Calculated properties

When Yb2Ga (Pnma, No. 62) is calculated with DFT (r2SCAN), the nearest-neighbour Yb–Ga distance is 2.99 Å.

When Pb2V2O5(SeO3)2 (P-1, No. 2) is calculated with DFT (r2SCAN), the nearest-neighbour V–O distance is 1.61 Å, the nearest-neighbour Se–O distance is 1.68 Å and the nearest-neighbour Pb–O distance is 2.38 Å.

We ran r2SCAN+U+rVV10 on Rb2KNiBr6 (P21/c) and found that its nearest-neighbour Ni–Br distance is 2.53 Å, its nearest-neighbour K–Br distance is 3.20 Å and its nearest-neighbour Rb–Br distance is 3.36 Å.

We ran DFT (r2SCAN) on NbMn4Fe (F-43m, No. 216) and found that its shortest Mn–Mn distance is 2.38 Å, its nearest-neighbour Mn–Fe distance is 2.83 Å and its nearest-neighbour Nb–Mn distance is 2.83 Å.